Computed values

PbSiGe$_{2}$ in Cm, (010)-oriented surface, thickness t = 4.2 Å | r²SCAN (remark: doubtful: it includes the strain energy of another functional's geometry) | γ$_{surf}$ 0.7 J/m²